| Compound | System | Functional | Remark | ⁷¹Ga NMR quadrupolar coupling parameter C_Q [MHz] | Asymmetry parameter of the nuclear quadrupole interaction |
|---|---|---|---|---|---|
| low-density amorphous InGaZnO4 (5.53 g/cm³) | Ga atom (neighbours O at 1.76, 1.86, 1.90 and 2.13 Å; nearest metal Zn at 2.76 Å; 2.57 Å from the defect) at an O vacancy (charge +2; the missing O was bonded to 1 In and 2 Ga; nearest metals In at 2.1 Å, Ga at 2.6 Å, Ga at 2.6 Å, In at 3.3 Å and Zn at 3.4 Å) | LAK on r²SCAN geometries | such values missed their lab check; a learned potential made the glass | 42.8 | 0.73 |